Computed values

Compound  Space group  Case  Functional  Remark  Closest carbon–tellurium distance, charge state +2 [Å]  off-centre displacement of the C atom at charge +2 [Å]  Closest carbon–bismuth distance, charge state -1 [Å]  off-centre displacement of the C atom at charge -1 [Å]  Closest carbon–bismuth distance, charge state -2 [Å]  off-centre displacement of the C atom at charge -2 [Å]
rhombohedral Bi3 Sb1 Te6  R-3m, rhombohedral  substitutional C on the Te site, ordered alloy, 6c site with 3 Bi nearest neighbors at an average distance of 3.07 Å  r2SCAN+rVV10  this charge state isn't settled  2.13  0.78  2.32  0.99  2.25  0.74